Computed values

a-InGaZnO₄ (cooling rate 270 K/ps), Zn atom (bonded to 5 O and 1 H; to 6 O without the defect; 1.85 Å from the defect) at an O vacancy holding one H (charge +1; as H on metal; the missing O was bonded to 2 In and 2 Zn; nearest metals Zn at 2.0 Å, Zn at 2.0 Å, In at 2.1 Å, Zn at 3.2 Å and Ga at 3.3 Å) | HSE06 on r²SCAN geometries (remark: such values missed their lab check; a learned potential made the glass; includes a lasting rearrangement of the glass; the sign means little, as η is near 1) | quadrupole coupling C_Q of ⁶⁷Zn: -4.4 MHz